First-principles data

Q: What does hybrid DFT (HSE06) give for barium magnesium selenide (BaMgSe2) in Cmcm, #63?
A: The computed band gap is 2.8 eV.